Computed values

evGW0@PBEsol gives monoclinic In2GaAlP4 (Cm) (biaxially strained by -2.4% in the (100) plane) a theoretical smallest direct gap of 1.953 eV.
r2SCAN predicts that monoclinic Sr5MgSe6 (C2/m) has a static relative permittivity of 16.0.
PBEsol on HSE06 bands with spin–orbit coupling gives LiAgS (Cmme) an isotropically averaged electron mobility μe at 300 K of 100.1 cm²/Vs and an isotropically averaged hole mobility (T = 300 K) of 97.97 cm²/Vs.
r2SCAN predicts that orthorhombic MgHg2ZnTe4 (Pmm2) has a conduction-band effective mass of 0.07 m₀.
r2SCAN gives monoclinic AlGa3P2Sb2 (C2) (biaxially strained by -3% in the (100) plane) a lattice parameter a of 13.09 angstrom, a b of 5.631 angstrom, a unit-cell edge length c of 5.629 angstrom, a mass density of 4.801 g cm⁻³, a mean distance to the closest neighbouring atom of 2.422 angstrom and a shortest Sb–neighbor distance in the first coordination shell of 2.603 angstrom.
PBEsol gives trigonal La3As2Bi (P-3m1) a volume per atom of 30.6 A^3/atom.
r2SCAN predicts that cubic Ba2IrPtO6 (Fm-3m) (remark: not the ground state; doubtful) has a lattice parameter a of 8.169 angstrom and a mean distance d_avg of the 6 nearest atoms from the Pt site of 2.096 angstrom.
r2SCAN gives monoclinic Cu2CdSiSTeSe2 (Cm) a volume per atom of 22.8 A^3/atom.
r2SCAN predicts that AlBP2 (P3m1) (at 3 GPa) has a lattice parameter a of 3.474 angstrom, a unit-cell edge length c of 5.950 angstrom, a mass density of 2.664 g cm⁻³, a mean distance to the closest neighbouring atom of 2.072 angstrom, a shortest Al–neighbor distance in the first coordination shell of 2.245 angstrom and a first-shell Al bond distance (max.) of 2.353 angstrom.
PBEsol+DMFT predicts that monoclinic ZrVS4 (Cm) has a largest screened d-shell local moment in the paramagnetic phase of 0.846 Bohr magnetons, a largest unscreened (instantaneous) d-shell local moment of 1.889 Bohr magnetons and a quasiparticle mass renormalization of 1.818.
DD-PBE0 predicts that Rb2PdH6 (Fm-3m) (at 3 GPa) has a theoretical band gap of 5.74 eV.
HSE06 predicts that rhombohedral GaAlB3N5 (R3m) (biaxially strained by +0.75% in the (0001) plane) has a theoretical smallest direct gap of 4.941 eV, an E_strain of 1.776 meV per atom and a mean in-plane stress σ∥ (positive = tensile) of 4.803 GPa.
r2SCAN predicts that tetragonal CrPd4 (I4/m) (remark: not the ground state) has a wavenumber of the lowest-lying optical phonon at the Brillouin zone centre (negative if imaginary) of 113.0 1/cm.
SevenNet-l3i5+D3(BJ) (machine-learned potential) predicts that AgSnI3 (P1) (remark: doubtful) has a volume per atom of 35.2 A^3/atom.
HISS gives ZnPd5Al4 (P4/mmm) a density of states N(E) averaged over approximately EF ± 0.2 eV of 0.252 states/eV per atom.
r2SCAN gives hexagonal CaHgO2 (P63/mmc) a static relative permittivity of 7.3.
PET-OMAD-S (machine-learned potential) gives CdScAu2Si2 (P-6m2) a wavenumber of the lowest-lying optical phonon at the Brillouin zone centre (negative if imaginary) of 76.07 1/cm.
PBEsol gives monoclinic Li2MgSnSe2Te2 (C2) (remark: doubtful) a static relative permittivity of 9.3.
HSE06 predicts that BaAg3Ge (I4mm) (on the lattice of BaAg3Pb) has a theoretical band gap of 0.00 eV.
PBEsol predicts that tetragonal Ba10CaLa (I4/mmm) has a density of states N(E) averaged over approximately EF ± 0.4 eV of 1.533 states/eV per atom, a G_Hill of 6.86 GPa, a VRH-averaged elastic modulus E of 16.92 GPa, a maximum phonon frequency at Γ (simulation cell) of 112.9 1/cm, a Poisson's ratio (Voigt–Reuss–Hill average) of 0.233 and a longitudinal sound speed in the polycrystalline material of 2.218 km s⁻¹.
MS-B86bl predicts that tetragonal ZrGa2Si (P4/mmm) (remark: doubtful) has an average Fermi velocity of 5.912 10⁵ m/s.
Measurements on unstrained TlI (Cmcm) find a band gap of 2.79 eV. HSE06 predicts that rock-salt TlI (lattice parameters set to TlAt values) has a theoretical smallest direct gap of 2.953 eV.
r2SCAN predicts that rhombohedral CsLi2CeCl6 (R-3) has an enthalpy of formation of -2.35 eV per atom.
HSE03+SOC gives tetragonal BaPd2P2 (P4/mmm) (lattice parameters set to CaPd2P2 values) a theoretical band gap of 0.00 eV.
PBEsol predicts that monoclinic CsRbBi2F8 (C2) has a ΘD (elastic) of 233.5 K.
HSE06 gives orthorhombic ordered Mg0.5Hg0.5Te (Pmn21) (external pressure of 2 GPa) a volume per atom of 33.0 A^3/atom.
r2SCAN gives rhombohedral BaPdCuGa (R3m) (+3% (0001) biaxial strain, out-of-plane dimension fixed) a density of states N(E) averaged over approximately EF ± 0.2 eV of 0.564 states/eV per atom, an average Fermi velocity of 5.349 10⁵ m/s, an E_strain of 21.31 meV per atom and a mean in-plane stress σ∥ (positive = tensile) of 4.634 GPa.
GFN1-xTB (tight binding) gives orthorhombic ordered Sn0.125Ge0.625Si0.25 (Cmm2) (+4.5% (001) biaxial strain, out-of-plane dimension fixed) (remark: without LO-TO splitting) a top zone-centre optical mode of 290 1/cm.
r2SCAN gives rhombohedral Sr2PtAl (R3m) (uniaxial [11-20] strain of +1%) a volume per atom of 34.2 A^3/atom.
BEEF-vdW gives L12 TiIr3 (Pm-3m) a wavenumber of the lowest-lying optical phonon at the Brillouin zone centre (negative if imaginary) of 125.4 1/cm.
PET-MAD-S 1.6 (machine-learned potential) gives orthorhombic Ba4P2O (Cmce) (biaxially strained by -1% in the (001) plane) an E_strain of 1.154 meV per atom and a mean in-plane stress σ∥ (positive = tensile) of -0.583 GPa.
optB88-vdW predicts that Cu2VTe2S2 (Cmm2) (remark: doubtful: it includes the strain energy of another functional's geometry) has an enthalpy of formation of -0.41 eV per atom.